First-principles data

| Formula | Symmetry | System | Functional | Remark | Result |
|---|---|---|---|---|---|
| vanadium(III) oxyfluoride | P2$_1$/m | - | r²SCAN+U | - | bulk modulus 116 GPa |
| MgHfH$_4$ | R$\bar{3}$m | spin-orbit: if heavy | Ziman's formula (on r²SCAN's electron-phonon coupling, with PBEsol's spin-orbit correction) | - | rise of the phonon-limited resistivity with temperature at 300 K in r2SCAN, with any correction for spin-orbit coupling 0.420 % per K |
| Pt$_{12}$Ga$_3$Sb | P4/mmm | - | r²SCAN | - | formation energy -0.40 eV per atom |
| LiY$_2$AlB$_8$ | Amm2 | spin-orbit: if heavy | phonons alone in r²SCAN, at 300 K | - | phonon-limited resistivity at 300 K 10.45 μΩ cm; mean free path of electrons at 300 K in r2SCAN, with any correction for spin-orbit coupling 21.4 nm |
| Ag2AuRhS4 | Pbam | (210) surface | r²SCAN | - | surface energy 0.59 J/m² |
| Ga3O3N | P63/m | - | HSE | - | calculated band gap 1.47 eV |
| Au$_2$Si | Fm$\bar{3}$m | - | r²SCAN | - | calculated band gap 0.00 eV |
| NaSr$_2$Ta$_3$O$_9$ | P$\bar{3}$c1 | - | r²SCAN, from the optical spectrum | - | plasma energy of the free electrons 3.95 eV |
| Li3Ag5Si4P8 | I-4c2 | - | r²SCAN | - | density 4.14 g/cm³; energy above competing phases 49 meV/atom; cohesive energy 3.50 eV/atom |
| Ra$_2$Sr$_4$Ge$_3$N$_4$ | Ccce | - | r²SCAN | - | volume 26.5 Å³ per atom |
| CoIrSb$_6$ | Pn$\bar{3}$ | element: Co | PBEsol+U+V (U and V by linear response) | - | band gap by PBEsol+U+V 0.00 eV |
| Pb$_2$PoTe | R$\bar{3}$m | - | r²SCAN+rVV10 | - | shear modulus 26 GPa; Young's modulus 65 GPa |
| Cu$_2$Ta$_4$O$_{11}$ | Cc | - | r²SCAN+U | - | net magnetic moment 0.00 μB per atom |
| HgTc$_2$O$_8$ | P$\bar{3}$ | - | DD-r²SCANH with spin-orbit coupling | - | calculated band gap 4.81 eV |
| ZnGa3GeP5 | R3m | temperature: 300 | Boltzmann equation in PET-MAD, on a structure that the potential relaxed and DFT didn't | - | mean lattice thermal conductivity at 300 K by the Boltzmann equation in a learned potential 30.68 W/(m K); lattice thermal conductivity in its best direction at 300 K by the Boltzmann equation in a learned potential 33.87 W/(m K); lattice thermal conductivity in its worst direction at 300 K by the Boltzmann equation in a learned potential 24.29 W/(m K); ratio of the best direction's lattice thermal conductivity to the worst's at 300 K by the Boltzmann equation in a learned potential 1.39; mean lattice thermal conductivity with one isotope of each element at 300 K by the Boltzmann equation in a learned potential 32.44 W/(m K); mean width of the phonons, as a share of their frequency, at 300 K by the Boltzmann equation in a learned potential 0.73 % |
| rubidium hydride | P6$_3$/mmc | - | r²SCAN | - | net magnetic moment 0.00 μB per atom |
| Fe14GaAl | Cmmm | - | phonons alone in PBEsol, with the spins held in order, at 300 K | - | phonon-limited mean free path of electrons at 300 K 5.5 nm; phonon-limited resistivity at 300 K 28.30 μΩ cm |
| NiPd$_3$O$_8$ | C2/m | - | r²SCAN | - | lattice thermal conductivity in its best direction at 300 K by the Boltzmann equation in r2SCAN 67.85 W/(m K); rise in the lattice thermal conductivity in r2SCAN at 300 K with one isotope of each element 7.2 % |
| Ti$_7$Pd$_9$Sb$_9$ | C2 | - | r²SCAN | - | volume 19.5 Å³ per atom |
| Ga$_{12}$O$_{17}$F | Cm | - | r²SCAN | - | volume 10.8 Å³ per atom |
| SrLaC$_4$ | Imma | - | r²SCAN, from the optical spectrum | - | plasma energy of the free electrons 3.93 eV |
| FeAlF$_6$ | R$\bar{3}$ | - | r²SCAN+U | - | shear modulus 50 GPa; Young's modulus 102 GPa |
| Cs2CdGeSe4 | C2/c | (100) surface | r²SCAN+rVV10 | - | surface energy 0.33 J/m² |
| KLiBa$_2$Ag$_2$Po$_2$Te$_4$ | Pmmn | - | r²SCAN+rVV10, for the best-conducting or the mean polarisation | above a zero of ε1 at 0.32 eV that is too damped to count | energy of the lowest plasmon for the best-conducting or the mean polarisation 2.15 eV |